DFT results

1. PbGe2SiO8 (C2), +1% uniaxial strain along [100]: PBE calculated Eg^dir 1.709 eV